compound  system  theory  remark  result
SiO₂(101) (α-cristobalite, single SiOH: 4.9 nm⁻²)  C atom (in C6H17N3Sn; bonded to 2 H and N) of the adsorbed product of the step O-Sn(NMe2)3* + H → O-Sn(NMe2)2(NMeCH2)* + H2 (earlier: Sn(NMe2)4 binds at O-H and loses NMe2 as HNMe2), coverage 0.61 per nm²  HSE06 ΔSCF on r2SCAN+rVV10 geometries  its lab check passed, but had no case like this; the product may have lower forms; about the mean of a spin-split line  C 1s binding energy (referenced to the vacuum level of the adsorbate-free surface, calibrated to one measured line) 290.46 eV
1 ML H(fcc)/Ru(0001)  C atom (in C8H25N4Ti, which has no bond to the surface; bonded to 3 H and N; one of 8 alike) of reacted Ti(NMe2)4 (turned into C8H25N4Ti (with H from the slab, with no bond to the surface)), coverage 0.99 per nm²  PBEsol ΔSCF on r2SCAN+rVV10 geometries  its lab check passed, but had no case like this; other products may be lower; the hole is probably overscreened in this small cell; a charge-transfer final state, so the main line may lie higher  BE(C 1s) relative to the Fermi edge with single-line experimental calibration 286.66 eV
Ir(111) with one fcc-bound O atom per four top-layer Ir atoms (2×2 periodicity)  C atom (bonded to H, C and N, and to Ir of the surface) of intact adsorbed pyrrole, coverage 0.98 per nm²  RPBE ΔSCF on r2SCAN+rVV10 geometries  its lab check passed, but had no case like this; a bond of the surface opens  BE(C 1s) relative to the Fermi edge with single-line experimental calibration 285.11 eV
bare RuAl(110) surface  C atom (in C4H9S; bonded to 2 H and 2 C; one of 2 alike) of reacted BuSH (split into C4H9S (on Ru) and H (on Ru)), coverage 1.00 per nm²  r2SCAN ΔSCF on r2SCAN+rVV10 geometries  its lab check passed, but had no case like this; other products may be lower  BE(C 1s) relative to the Fermi edge with single-line experimental calibration 284.70 eV
amorphous Al2O3 with 7.2 OH per nm²  C atom (in CHO2; bonded to H and 2 O) of reacted HCOOH (split into CHO2 (on Al) and H (on O)), coverage 0.90 per nm²  HSE06 ΔSCF on r2SCAN+rVV10 geometries  one small patch, and a learned potential made the glass; the surface is metastable, as it has a lower form; other products may be lower; less sure, as electrons probably drifted into a level that the hole pulls down  C 1s binding energy (referenced to the vacuum level of the adsorbate-free surface, calibrated to one measured line) 294.50 eV
gaseous isopropoxodimethylgallium (GaMe2(OiPr))  C atom (bonded to 3 H and C; one of 2 alike), isolated molecule  r2SCAN ΔSCF on r2SCAN+rVV10 geometries  its lab check passed, but lacked some of these elements  C 1s XPS binding energy on the vacuum scale with single-line experimental calibration 290.10 eV; C 1s core-level shift with respect to C bound to 4 H atoms in gaseous CH₄ -0.74 eV; initial-state component of the C 1s binding energy shift with respect to C coordinated by 4 H atoms in gaseous CH₄ -0.06 eV; C 1s final-state shift (screening part only) vs. C bonded to 4 H in CH₄(g) -0.68 eV
pristine Mo(110)  C atom (bonded to 2 H, C and Ru; one of 2 alike) of intact adsorbed tricarbonyl(2,3-dimethylbutadiene)ruthenium, coverage 0.89 per nm²  RPBE ΔSCF on r2SCAN+rVV10 geometries  its lab check passed, but had no case like this; at best metastable, as a reacted form is lower  BE(C 1s) relative to the Fermi edge with single-line experimental calibration 283.75 eV
pristine W(110)  C atom (bonded to 3 F and C; C-F 1.34 to 1.35 Å, C-C 1.51 Å) of intact adsorbed hexafluoroacetylacetone (enol), coverage 0.88 per nm²  RPBE ΔSCF on r2SCAN+rVV10 geometries  its lab check passed, but had no case like this  BE(C 1s) relative to the Fermi edge with single-line experimental calibration 291.18 eV
hydroxylated m-HfO₂(1̄11) with terminal and bridging OH coverages of 2.3 and 2.3 nm⁻²  C atom (in C4H10Al; bonded to 2 H, C and Al; C-C 1.54 Å, C-Al 1.97 Å) of the adsorbed product of the step O-H* + AlEt3 → O-AlEt2* + C2H6, coverage 0.76 per nm²  r2SCAN ΔSCF on r2SCAN+rVV10 geometries  its lab check passed, but had no case like this; the product may have lower forms  C 1s binding energy (referenced to the vacuum level of the adsorbate-free surface, calibrated to one measured line) 288.29 eV
hydroxylated (1̄11) surface of monoclinic ZrO₂ with 4.5 bridging OH groups per nm²  C atom (in CH3S; bonded to 3 H and S) of reacted MeSH (split into CH3S (on Zr) and H (on O)), coverage 0.75 per nm²  r2SCAN ΔSCF on r2SCAN+rVV10 geometries  its lab check passed, but had no case like this; other products may be lower  C 1s binding energy (referenced to the vacuum level of the adsorbate-free surface, calibrated to one measured line) 289.46 eV
bare AlN(10-10)  C atom (bonded to 3 H and Al, and to Al of the surface) of intact adsorbed AlMe3, coverage 1.08 per nm²  PBEsol ΔSCF on r2SCAN+rVV10 geometries  its lab check passed, but had no case like this; at best metastable, as a reacted form is lower  C 1s binding energy (referenced to the vacuum level of the adsorbate-free surface, calibrated to one measured line) 288.89 eV
gaseous tris(isopropylcyclopentadienyl)lanthanum (La(iPrCp)3)  C atom (bonded to 3 H and C; the higher in binding energy of 2 such; one of 2 alike), isolated molecule  RPBE ΔSCF on r2SCAN+rVV10 geometries  its lab check passed, but lacked some of these elements  C 1s XPS binding energy on the vacuum scale with single-line experimental calibration 290.25 eV; C 1s core-level shift with respect to C bound to 4 H atoms in gaseous CH₄ -0.59 eV
hydroxylated wurtzite ZnO(0001) (5.6 bridging OH/nm²)  C atom (in C2H6Al; bonded to 3 H and Al; C-Al 2.00 Å) of reacted AlMe2Cl (split into C2H6Al (on O) and Cl (on Zn)), coverage 0.92 per nm²  HSE06 ΔSCF on r2SCAN+rVV10 geometries  its lab check passed, but had no case like this; the slab has an unscreened polarization field; the slab's own field lowers the top's lines by roughly 0.2 eV against the substrate's; other products may be lower  C 1s binding energy (referenced to the vacuum level of the adsorbate-free surface, calibrated to one measured line) 286.63 eV
clean Si(100)-p(2×2) with buckled dimers  C atom (bonded to H, N and C, and to Si of the surface; one of 2 alike) of intact adsorbed pyrrole, coverage 0.85 per nm²  r2SCAN ΔSCF on r2SCAN+rVV10 geometries  -  C 1s binding energy (referenced to the vacuum level of the adsorbate-free surface, calibrated to one measured line) 289.83 eV
gaseous 1-isopropylcyclopentadiene (iPrCpH)  C atom (bonded to 3 C), isolated molecule  PBEsol ΔSCF on r2SCAN+rVV10 geometries  -  C 1s XPS binding energy on the vacuum scale with single-line experimental calibration 289.97 eV; C 1s core-level shift with respect to C bound to 4 H atoms in gaseous CH₄ -0.87 eV
β-Si3N4(0001) with 6.0 NH2 and 6.0 NH per nm²  C atom (in C5H13O2Si; bonded to 2 H and 2 C) of the adsorbed product of the step N-H* + Si(nPr)(OMe)3 → N-Si(nPr)(OMe)2* + MeOH, coverage 0.67 per nm²  PBEsol ΔSCF on r2SCAN+rVV10 geometries  its lab check passed, but had no case like this; the product may have lower forms  C 1s binding energy (referenced to the vacuum level of the adsorbate-free surface, calibrated to one measured line) 289.26 eV